## film of orthorhombic Ag2O3(010) on hexagonal ZnO(11-20)
r²SCAN+rVV10 results
work of separation: 1.32 J/m²
shortest distance across: 1.93 Å
interface dipole: 0.308 eV

## I41/amd Sn(100) on Pm-3m RuAl(110)
r²SCAN+rVV10 results
work of separation: 2.71 J/m²
shortest distance across: 2.67 Å
contact potential: -0.701 eV